Calculations on a-Fe–Co–Zr–Cr (40 at.% Fe, 30 at.% Co, 20 at.% Zr and 10 at.% Cr) with r2SCAN (remark: a learned potential made the glass) yield a ρ of 7.613 g/cc, a mean coordination number of 12.5, a mean nearest-neighbour bond distance of 2.700 angstrom and an E_form of 0.0567 eV per atom. Calculations on melt-quenched amorphous Ge₀.₃₄As₀.₃Te₀.₃₆ with r2SCAN+rVV10 (remark: a learned potential made the glass) yield a ρ of 5.248 g/cc, an elastic modulus of 28.7 GPa, a mean coordination number of 2.99, a mean nearest-neighbour bond distance of 2.593 angstrom and an E_form of 0.0849 eV per atom.